DFT results

crystal	system	functional	remark	result
amorphous mixed oxide of indium, gallium and zinc in the atomic proportions 1:3:2	O atom (neighbours Ga at 1.89 Å (which has 3 O), Ga at 1.91 Å (4 O), Zn at 2.07 Å (4 O), In at 2.48 Å (6 O); 3.22 Å from the defect) at an O vacancy (charge +1; the missing O was bonded to 2 Ga and 1 Zn; nearest metals Ga at 1.7 Å, Zn at 2.9 Å, Ga at 3.0 Å, Ga at 3.1 Å and Ga at 3.3 Å)	r²SCAN	a learned potential made the glass; this form is never the stable one in HSE06	s-projected atomic spin population (PAW sphere) 0.006 electrons; α minus β p-electron population in the atom's PAW sphere 0.048 electrons
acid hydrolysis reaction [B(OH)3–F]⁻(aq) + H3O⁺(aq) (B–F cleavage)	extra explicit H2O: 3, etchant: 1 mol/L, mechanism: dissociative	LC-ωPBE-D3(BJ)/SMD//B3LYP-D4	this method missed its lab check; the change with temperature is unreliable	log10(k_Eyring/s⁻¹) per bond at 80 °C with 1 mol/L etchant 6.0; log10(k_Eyring/s⁻¹) per bond at 160 °C with 1 mol/L etchant 5.5